1. GB in Ru with boundary plane (101̄1): LDA (CP2K, on a learned potential's structure) specific resistance AR 0.2699 fΩ m²
2. Σ3 (112) twin boundary in molybdenum: LDA (CP2K, unrelaxed, minimal basis) specific resistance AR 0.3773 fΩ m²
3. a Σ3(111) grain boundary in Ir with S for its roomy atom, in a 2-fold cell: LDA (CP2K, on a learned potential's structure) specific resistance AR 0.5974 fΩ m²
4. a Σ5(310) grain boundary in Mo with S in hole 1, in a 2-fold cell: LDA (CP2K, on a learned potential's structure) specific resistance AR 0.8828 fΩ m²